- clean (110) surface of molybdenum, surface Mo atom (bonded to H and 10 Mo, and to C of the adsorbate; level with the adsorbate-free surface's top heavy atom; one of 2 alike) beside intact adsorbed (2,4-dimethylpentadienyl)(ethylcyclopentadienyl)ruthenium, surface coverage 0.89 nm⁻²: PBEsol ΔSCF on r2SCAN+rVV10 geometries (remark: its lab check passed, but had no case like this; partly dissociated, with a bond stretched by over 18%) Mo 3d5/2 core-level binding energy (CLBE, Fermi-level reference, aligned to one measured peak) 227.77 eV, Mo 3d5/2 relative binding energy (substrate line set to zero) -0.13 eV